First-principles data

Cu$_2$ScAlO$_4$ in R$\bar{3}$m, 2/2 superlattice by r2SCAN → calculated band gap E$_g$ 2.19 eV
HfIrCu in Cmcm by WC → calculated band gap E$_g$ 0.00 eV
NbPtS$_3$Se in P3m1 by SCAN+rVV10 → calculated band gap E$_g$ 0.00 eV
Sr$_2$ScAuO$_6$ in Fm$\bar{3}$m, at the lattice parameters of Ba$_2$ScAuO$_6$ by Hartree-Fock → calculated band gap E$_g$ 11.30 eV
Bi$_2$OSeCl$_2$ in Cm by LAK → calculated band gap E$_g$ 2.24 eV
Hg2MgSeTe2 in Cm by TASK → calculated band gap E$_g$ 1.07 eV
K$_4$Pb$_2$S$_2$TeSe in Pm by r²SCANh+SOC → calculated band gap E$_g$ 1.62 eV
YRh$_2$Sn in I4/mmm, applied [110]–[001] shear of +4.5% by HSE06 → calculated band gap E$_g$ 0.00 eV